First-principles data

Crystal & Symmetry & Case & Method & Remark & ΔE$_{sub}$ [eV] \\
\hline
Cd4S3Te & Cm & P substituting for Te, 1 in 4 & DFT-PBEsol & doubtful & 1.16 \\
hexagonal Sc$_4$CuC$_2$Sb & P$\bar{6}$m2 & Sn-for-Sb substitution, substituted fraction x = 1/4 & DFT-r2SCAN & doubtful: the cells may differ in a second way, such as a distortion that only some of them made, so their differences needn't come from the stated change & 0.20 \\
tetragonal Mg$_2$Zn$_3$S$_4$Se & I$\bar{4}$m2 & P-for-S substitution (next to 4 Zn), substituted fraction x = 1/12 & DFT-PBEsol & - & 2.56 \\
hexagonal BaAlBO$_3$F$_2$ & P$\bar{6}$2c & P-for-O substitution, substituted fraction x = 1/18 & DFT-r2SCAN & - & 8.01 \\
TaMo3S4Te4 & Pm & Sb substituting for Te (site 3 of 4), 1 in 8 & r2SCAN+rVV10 & - & 1.09 \\
tetragonal MgRu$_2$Ge$_2$ & I4/mmm & Pb-for-Mg substitution, substituted fraction x = 1/5 & DFT-HSE06 & doubtful: it includes the strain energy of another functional's geometry & 1.41 \\
MoPtNi2 & Pnma & Au substituting for Pt, 1 in 8 & DFT-PBEsol & - & 1.07 \\
hexagonal dinickel germanide & P6$_3$/mmc & Fe-for-Ni substitution (11-fold site), substituted fraction x = 1/24 & DFT-r2SCAN & - & 0.76 \\
trigonal TaW$_3$S$_5$Se$_3$ & P3m1 & Nb-for-W substitution (site 1 of 3), substituted fraction x = 1/9 & HSE06+D3(BJ) & - & -1.07 \\
trigonal Y$_9$In$_3$N$_2$ & P$\bar{3}$m1 & Fe-for-In substitution (site 2 of 2), substituted fraction x = 1/6 & PET-OMat-S (machine-learned potential) & - & 2.64 \\
Zn3Ga2Se6 & R3 & Sb substituting for Se (site 1 of 4), 1 in 18 & DFT-r2SCAN & - & 2.48 \\
monoclinic La$_7$RuPt$_4$ & Cm & Ni-for-Pt substitution (site 4 of 4), substituted fraction x = 1/12 & DFT-PBEsol & - & 1.74 \\
cubic TiRh$_7$ & Fm$\bar{3}$m & Mg-for-Ti substitution, substituted fraction x = 1/4 & DFT-HSE06 & doubtful & 1.34 \\
LiGeBiTe3 & P3m1 & Pb substituting for Bi, 1 in 4 & DFT-HSE06 & doubtful: it includes the strain energy of another functional's geometry & 0.17 \\
monoclinic CaZnAl & C2/m & Mg-for-Zn substitution, substituted fraction x = 1/12 & DFT-PBEsol & - & 0.41 \\
hexagonal TiNbCSn & P$\bar{6}$m2 & Pb-for-Sn substitution (next to 6 Nb and 6 Sn), substituted fraction x = 1/8 & TPSS & doubtful: it includes the strain energy of another functional's geometry & 0.88 \\